DFT results

Calculations on Al2 Cd1 Ni3 (#123) with HSE yield a calculated VBM–CBM gap of 0.00 eV. Calculations on Y2Sc3GaN6 (P4mm) (at 5 GPa) with HLE17 yield a calculated VBM–CBM gap of 0.71 eV. With HSE, we obtain for elpasolite Cs2KGaF6 (+1% axial strain in the [001] direction) a calculated VBM–CBM gap of 8.45 eV. With r2SCAN-L, we obtain for Ag2 Au1 (#164) a calculated VBM–CBM gap of 0.00 eV. Calculations on ordered Ba2Au2As0.5P0.5Bi (#187) with WC yield a calculated VBM–CBM gap of 0.00 eV. Calculations on Br2 Cl4 K2 Mn1 (#139) with HSE yield a calculated VBM–CBM gap of 1.30 eV. Calculations on Cs1 I3 K2 (#164) with evGW@r2SCAN yield a calculated VBM–CBM gap of 7.09 eV. Calculations on Mg5 Pd4 Pt1 (#123) (shear strain of +1.12% between the [100] and [001] directions) with HSE yield a calculated VBM–CBM gap of 0.00 eV.